Formula & Symmetry & Functional & Remark & E_f [eV per atom] \\
\hline
Zn4Sc3Y & P4/mmm & MS-B86bl & doubtful: it includes the strain energy of another functional's geometry & -0.38 \\
NiCo5Pd2Ge4 & Fmm2 & SevenNet-0 (machine-learned potential) & - & -0.27 \\
AlGa3P3N & R3m & N12 & doubtful: it includes the strain energy of another functional's geometry & -0.34 \\
Pd5FeCo2 & I4/mmm & SevenNet-0 (machine-learned potential) & - & 0.00 \\